According to r2SCAN+rVV10//rev-vdW-DF2, the SiH3 adsorbate on the Si termination of HfSi(210) (axis convention b < c < a) (remark: the same calculation in rev-vdW-DF2 missed its lab check) has an energy of formation from SiH4(g) and H2(g) of -1.09 eV. According to r2SCAN+rVV10//rev-vdW-DF2, the reaction Ru(CH2CHCH2)2(cod)* → Ru(CH2CHCH2)2* + cod* on Ru(0001) precovered with 7.5 O per nm² (1.59 nm² cell, cod: 1,5-cyclooctadiene) (remark: the same calculation in rev-vdW-DF2 missed its lab check on clean surfaces' barriers; the clean surface's value is doubtful; it binds differently on the clean surface) has a difference in gas-referenced transition-state energy between the covered and clean surfaces (covered − clean) of 0.09 eV.